DFT results

## Al$_2$MgO$_{10}$Ti$_3$ (#8), (102) surface
r2SCAN meta-GGA results
γ$_{surf}$: 1.00 J m-2

## CaIrAl (Pnma), (201) surface
r2SCAN meta-GGA results
γ$_{surf}$: 1.19 J m-2

## Ba$_3$Ge$_2$N$_6$Na$_4$ (#12), (10$\bar{1}$) surface
r2SCAN meta-GGA results
γ$_{surf}$: 0.64 J m-2

## Cs2PbF6 (P-3m1), (01-12) surface
r2SCAN meta-GGA results
γ$_{surf}$: 0.17 J m-2

## Bi$_4$In$_4$La$_3$Sb$_4$Y (#6), (10$\bar{4}$) surface
r2SCAN+rVV10 results
γ$_{surf}$: 0.76 J m-2

## B$_5$O$_{26}$P$_7$Pd (#3), (17$\bar{1}$) surface
r2SCAN meta-GGA results
remark: may be polar
γ$_{surf}$: 0.96 J m-2

## B$_6$Cu$_4$InSe$_6$ (#148), (01$\bar{1}$2) surface
r2SCAN meta-GGA results
γ$_{surf}$: 0.46 J m-2

## Cd$_2$SSe (#115), (112) surface
r2SCAN meta-GGA results
γ$_{surf}$: 0.40 J m-2

## Bi$_5$Te$_7$Y$_6$ (#21), (001) surface
r2SCAN+rVV10 results
γ$_{surf}$: 0.59 J m-2

## Mg2InSbN4 (I-42m), (111) surface
r2SCAN meta-GGA results
remark: may be polar
γ$_{surf}$: 2.04 J m-2

## GaInO$_3$ II, (21$\bar{3}$0) surface
r2SCAN meta-GGA results
γ$_{surf}$: 1.36 J m-2

## Al$_4$C$_3$LuN (#156), (11$\bar{2}$0) surface
r2SCAN meta-GGA results
γ$_{surf}$: 2.33 J m-2

## AgCu2PSe4 (Pmn21), (010) surface
r2SCAN meta-GGA results
γ$_{surf}$: 0.17 J m-2

## Co$_4$Fe$_3$Ga (#229), (310) surface
r2SCAN meta-GGA results
γ$_{surf}$: 2.74 J m-2

## B$_2$NiTa (#12), (31$\bar{1}$) surface, no spin
DFT (PBEsol) results
γ$_{surf}$: 3.11 J m-2

## MgO$_3$Zn$_2$ (#160), (10$\bar{1}$4) surface
r2SCAN meta-GGA results
γ$_{surf}$: 1.46 J m-2

## BiKO$_3$ (#167), (01$\bar{1}$2) surface
r2SCAN meta-GGA results
remark: may be polar
γ$_{surf}$: 0.64 J m-2

## SiAsH (R3m), (11-26) surface
r2SCAN+rVV10 results
γ$_{surf}$: 0.67 J m-2

## As$_4$Sn$_3$ (#215), (100) surface
r2SCAN meta-GGA results
γ$_{surf}$: 0.44 J m-2

## Hf$_2$Os$_2$PdPtSb$_4$Zr$_2$ (#5), (120) surface
r2SCAN meta-GGA results
remark: may be polar
γ$_{surf}$: 1.71 J m-2

## Al$_3$Ga$_5$O$_{16}$Zn$_4$ (#51), (011) surface
r2SCAN meta-GGA results
γ$_{surf}$: 1.79 J m-2

## Ru$_2$SbSc (#225), (111) surface
DFT (PBEsol) results
γ$_{surf}$: 2.37 J m-2

## As$_4$K$_6$Mg$_3$S$_{12}$ (#220), (211) surface
r2SCAN meta-GGA results
remark: perhaps lowered by a distortion
γ$_{surf}$: 0.25 J m-2

## CN$_4$Si$_2$ (#41), (110) surface
r2SCAN+rVV10 results
remark: perhaps lowered by a distortion
γ$_{surf}$: 1.57 J m-2

## Bi3O3S (P-31m), (0001) surface
r2SCAN meta-GGA results
γ$_{surf}$: 0.11 J m-2

## HfTi2Nb3 (C2/m), (001) surface
DFT (PBEsol) results
γ$_{surf}$: 1.63 J m-2

## CuGa$_3$Zr$_2$ (#8), (111) surface
r2SCAN meta-GGA results
γ$_{surf}$: 1.59 J m-2

## Cu12Si3S8 (Fm-3m), (331) surface
r2SCAN meta-GGA results
remark: perhaps lowered by a distortion
γ$_{surf}$: 0.36 J m-2

## Au$_4$HfLu (#123), (210) surface
r2SCAN meta-GGA results
γ$_{surf}$: 1.55 J m-2

## B$_4$HfLu (#191), (0001) surface
r2SCAN meta-GGA results
γ$_{surf}$: 3.26 J m-2

## As$_3$Nb$_4$Se (#187), (30$\bar{3}$1) surface
r2SCAN meta-GGA results
γ$_{surf}$: 1.78 J m-2

## Ge$_4$La$_3$N$_{11}$Ti$_2$ (#106), (110) surface
r2SCAN meta-GGA results
γ$_{surf}$: 1.72 J m-2